Computed values

According to r2SCAN meta-GGA, an O atom (bonded to 2 In, 1 Ga and 1 Zn; 3.50 Å from the defect) at interstitial H (charge +1; as a hydroxyl; nearest metals Zn at 2.5 Å, Ga at 2.7 Å, In at 2.8 Å, Zn at 2.9 Å and Zn at 3.0 Å) in low-density a-InGaZnO4 model with ρ = 5.53 g·cm⁻³ (remark: such values missed their lab check; a learned potential made the glass) has a quadrupole coupling C_Q of ¹⁷O of 1.16 MHz and a field-gradient asymmetry η of 0.74.